Simulation summary

| Crystal | Space group | System | Theory | Remark | Result |
|---|---|---|---|---|---|
| Si• with Ge, O and Si back bonds near the interface of HfO₂/SiO₂ on Si₀.₅Ge₀.₅(001) coherently strained to Si | - | 0.4 Å into the Si0.5Ge0.5 from interface 4, the lower (001) face of Si0.5Ge0.5 against SiO2, total charge 0, reaction: Si-H + H′2 → Si-H′ + HH′ | r²SCAN+rVV10 | one path at one site in one model; the same calculation in HSE06 missed its lab check | energy of the initial state relative to the neutral passivated site alone and H2 in the gas -0.27 eV; energy of the transition state relative to the neutral passivated site alone and H2 in the gas 2.05 eV |
| aqueous conversion of [Y(HSO4)(H2O)8]²⁺ (tricapped trigonal prismatic, singlet, ligand bound by 1 sulfuryl O, protonated at sulfuryl O) to [Y(HSO4)(H2O)6]²⁺ (dodecahedral, singlet, ligand bound by 2 sulfuryl O, protonated at sulfuryl O) | - | balanced by liquid water; ligand, in any protonation state: sulfate | LC-ωPBE-D3(BJ)/SMD//B3LYP-D4 with no outer waters | not checked against measurements | standard Gibbs energy change at 25 °C -12.4 kJ/mol |
| atomic F adsorbed on Al-terminated D023-ZrAl3(110) | - | - | detailed balance with unit sticking on r²SCAN+rVV10//rev-vdW-DF2 | the same calculation in rev-vdW-DF2 missed its lab check on binding energies | log10 of the desorption rate constant in s⁻¹ (200 °C) -45.3; log10 of the desorption rate constant in s⁻¹ (300 °C) -34.8; log10 of the desorption rate constant in s⁻¹ (400 °C) -27.5 |
| beta-gallium oxide | C2/m, #12 | substitutional Ca on the Ga site neighboring substitutional Li on the Ga site (Ca_Ga–Li_Ga), charge -1, on the Ga site with 4 O at 1.84 to 1.87 Å and the Ga site with 6 O at 1.94 to 2.07 Å, atom: O with 1 O at 1.50 Å, 1 Li at 1.92 Å, 1 Ga at 2.01 Å and 1 Ca at 2.36 Å, 1.9 Å from the defect | PBEsol ΔSCF on r²SCAN geometries | such values missed their lab check; less sure, as charge may have moved towards the hole | core-level O 1s binding-energy shift (relative to the same site in the perfect crystal) 1.07 eV; core-level O 1s binding-energy shift (relative to the mean over O's sites in the perfect crystal) 0.85 eV |
| an In vacancy near the interface of Al2O3 on As-terminated In0.5Ga0.5As(001) | - | 8.4 Å into the In0.5Ga0.5As from interface 2, the lower As-terminated (001) face of In0.5Ga0.5As against Al2O3, at a site bonded to 4 As | HSE | one site in one model; a metastable level; the defect moves or rebonds away from this site; a broken-symmetry spin state; this method missed its lab check; includes rebonding | vertical level above valence band of In0.5Ga0.5As (charge -1 to 0) -0.14 eV; relaxation energy after the vertical transition (charge -1 to 0) 0.32 eV; mass-weighted displacement ΔQ between the charge states (0/-1) 25.4 amu^½ Å |
| amorphous multicomponent oxide with In, Ga and Zn cations in a mole ratio of 1:4:1 | - | O atom (neighbours Ga at 1.83 Å (which has 4 O), Ga at 1.99 Å (5 O), Zn at 2.09 Å (4 O); 3.23 Å from the defect) at an O vacancy (charge 0; the missing O was bonded to 2 Ga and 1 Zn; nearest metals Zn at 1.3 Å, Ga at 1.5 Å, Ga at 2.9 Å, Ga at 3.2 Å and Ga at 3.3 Å), 1 eV broadening, energy scale calibrated to ZnO's measured peak | r²SCAN with half a core hole | not checked against measurements; a learned potential made the glass | peak cross-section of the O K-edge absorption (1st of 4 peaks) 1.32 Mb; peak cross-section of the O K-edge absorption (2nd of 4 peaks) 0.72 Mb; peak cross-section of the O K-edge absorption (3rd of 4 peaks) 0.69 Mb; peak cross-section of the O K-edge absorption (4th of 4 peaks) 0.62 Mb |
| bare GaAs(110) surface | - | surface As atom (bonded to 3 Ga, and to B of the adsorbate; 0.2 Å below the adsorbate-free surface's top heavy atom) beside intact adsorbed BF3, coverage 0.74 per nm² | PBEsol ΔSCF on r²SCAN+rVV10 geometries | its lab check passed, but had no case like this; its calibration, in a metal, may not carry over | core-level As 3d5/2 binding energy (from the vacuum level of the adsorbate-free surface, calibrated to one measured line) 45.88 eV |
| 4H-SiC(112̄0) with 0.9 S per nm² adsorbed onto the initially bare surface | - | reaction S(g) → S(surface), 1.07 nm² cell | HSE06//r²SCAN+rVV10 | r2SCAN+rVV10 missed its lab check on metals | mean reaction energy (from zero up to this coverage) -4.29 eV |
| sublimation Li2(C10H18N3)2(s) → Li2(C10H18N3)2(g) (C10H18N3 has SMILES CN(C)Cc1ccc(CN(C)C)[n-]1) | - | molecular crystal, space group P21/c, 4 formula units per primitive cell | rev-vdW-DF2 | this method missed its lab check on differences between like compounds; this functional's sublimation energies depend on the pseudopotentials | static sublimation energy (no vibrations) 133.7 kJ/mol; sublimation enthalpy at 298 K (estimated as the static energy minus 2RT) 128.7 kJ/mol; energy to separate the crystal into unrelaxed molecules 141.4 kJ/mol; energy change of a free molecule on relaxing from its shape in the crystal -7.7 kJ/mol |
| short-circuited Pt(111)/Hf₀.₅Zr₀.₅O₂(111)/Pt(111) capacitor with the film in the ferroelectric Pca2_1 phase | - | 6 cation planes thick, ordered alloy, fcc Pt strained to fit the film, abrupt single-domain model, polarization counted from cubic fluorite, with 1/2 O removed for each outermost cation at its top interface, polarized toward the top interface | r²SCAN+rVV10 | not checked against measurements; an electrode reconstructed | out-of-plane electric field in the film (negative if it opposes the polarization) -1.6 MV/cm |
| m-ZrO₂(1̄11) surface, adsorbate-free | - | reaction N2H4 → NHNH2* + H* (dissociative adsorption), 1.33 nm² cell | r²SCAN+rVV10 | not checked against measurements | adsorption energy before reaction (negative if bound) -1.95 eV; reaction energy (from the separated reactants to the product) -1.12 eV; reaction energy (from the separated reactants to the product, at the best site found) -1.76 eV |
| non-crystalline In-Ga oxide of metal composition In:Ga = 1:5 | - | Ga atom (bonded to 5 O; 3.71 Å from the defect) at interstitial H (charge +1; as a hydroxyl; nearest metals Ga at 2.4 Å, Ga at 2.5 Å, Ga at 2.7 Å, Ga at 2.7 Å and In at 3.5 Å) | r²SCAN | not checked against measurements; a learned potential made the glass; includes a lasting rearrangement of the glass; without the cell's charged background, about 0.2 eV higher per unit of positive charge; with the core hole its sign may differ | initial-state Ga 1s binding-energy shift (relative to its element's mean in the defect-free film) -0.30 eV; initial-state Ga 1s binding-energy shift (relative to the same atom without the defect) -0.02 eV |